We ran DFT-r2SCAN on SrCa2In2As4 (space group #12) and found that its mean electron effective mass is 0.32 electron masses.
We ran r2SCAN+rVV10 on BaCa2O3 (space group #71) (remark: doubtful) and found that its mean electron effective mass is 0.57 electron masses.
When TiSi3C4 (space group #25) is calculated with MS1, the mean electron effective mass is 0.49 electron masses.
When Fr3Cs2HBr4 (space group #12) is calculated with DFT-r2SCAN, the mean electron effective mass is 0.59 electron masses.
We ran DFT-PBEsol on LiAlTe2O8 (space group #12) and found that its mean electron effective mass is 0.42 electron masses.
We ran mTASK on Ca4AsSeSCl (space group #119) (remark: doubtful) and found that its mean electron effective mass is 0.45 electron masses.
We ran AM05 on Al2VAsO8 (space group #216) and found that its mean electron effective mass is 0.41 electron masses.
When Zn2GeSiAs4 (space group I-42m) is calculated with HISS, the mean electron effective mass is 0.16 electron masses.
When B2Al3P2As3 (space group #160) is calculated with DFT (LDA), the mean electron effective mass is 0.36 electron masses.
We ran HSE06+D3(BJ) on ordered In0.75Ga0.25Se (space group #160) and found that its mean electron effective mass is 0.12 electron masses.
We ran DFT-r2SCAN on Lu2TaNbO8 (space group I-4) and found that its mean electron effective mass is 2.91 electron masses.
When Cd3Hg3Se2Te4 (space group #8) is calculated with DFT-r2SCAN (remark: doubtful: the gap is so narrow that the bands may be inverted), the mean electron effective mass is 0.03 electron masses.
When SrPb4S5 (space group #71) is calculated with DFT-PBEsol (remark: doubtful), the mean electron effective mass is 0.40 electron masses.
We ran rVV10 on ThOHCl (space group #166) (remark: doubtful: two programs disagree under rVV10) and found that its mean electron effective mass is 3.69 electron masses.
We ran DFT-r2SCAN on Cd5ZnS4Te2 (space group Cm) and found that its mean electron effective mass is 0.14 electron masses.
When Zn2ZrO4 (space group Imma) is calculated with DFT (LDA), the mean electron effective mass is 0.36 electron masses.
We ran DFT-HSE06 on KLaSrF6 (space group #143) and found that its mean electron effective mass is 0.67 electron masses.
When In3GaSe3S (space group #8) is calculated with HSE06+D3(BJ), the mean electron effective mass is 0.14 electron masses.
When LiAgGa2Te4 (space group I-42m) is calculated with DFT-PBEsol (remark: doubtful), the mean electron effective mass is 0.08 electron masses.
We ran DFT-r2SCAN on Mg4Ga2AsPN8 (space group #6) and found that its mean electron effective mass is 0.28 electron masses.
When Hf2TiSiC4 (space group #156) is calculated with SCAN+rVV10, the mean electron effective mass is 0.52 electron masses.
We ran LMBJ on YScAl2N4 (space group C2/m) (remark: doubtful) and found that its mean electron effective mass is 0.44 electron masses.
We ran rev-vdW-DF2 on K2Li2ZrTe4 (space group #21) and found that its mean electron effective mass is 0.97 electron masses.
When Al5P2As2Sb (space group #44) is calculated with MS-PBEl, the mean electron effective mass is 0.36 electron masses.
When LaSc2LuO6 (space group #156) is calculated with r2SCAN+D3(BJ), the mean electron effective mass is 1.16 electron masses.
We ran DFT-PBEsol on Pb2Zn3CdO6 (space group C2) and found that its mean electron effective mass is 0.96 electron masses.
We ran mBEEF on LuAlTa2O8 (space group Cmmm) (remark: doubtful) and found that its mean electron effective mass is 1.38 electron masses.
When RbKAs2F8 (space group C2) is calculated with DFT (LDA), the mean electron effective mass is 1.79 electron masses.
When Zn2OS (space group #59) is calculated with DFT-r2SCAN, the mean electron effective mass is 0.26 electron masses.
We ran rev-vdW-DF2 on CaSbS2Br (space group C2/m) and found that its mean electron effective mass is 0.39 electron masses.
When AgCuZnSiSe4 (space group #82) is calculated with DFT-r2SCAN, the mean electron effective mass is 0.13 electron masses.
We ran DFT-PBEsol on NaMg2InSe4 (space group #121) and found that its mean electron effective mass is 0.20 electron masses.